Simulation summary

| crystal | system | method | remark | C_Q(²⁵Mg) [MHz] | asymmetry parameter of the electric-field-gradient (EFG) tensor | net unpaired spin inside the atomic Voronoi polyhedron [electrons] | l = 0 projected spin population in the atom's PAW sphere [electrons] | N_d↑ − N_d↓ in the atom's PAW sphere [electrons] |
|---|---|---|---|---|---|---|---|---|
| B1 MgO | Li_Mg defect, charge +1, spin 1, about Cs symmetry, nucleus: Mg with 6 O at 2.01 to 2.23 Å, 2.23 Å from the atom with the most spin, mean of 2 alike | hybrid DFT (HSE06) | HSE06, which gave the structure, may spread the hole too far | 4.99 | 0.10 | 0.003 | -0.003 | 0.002 |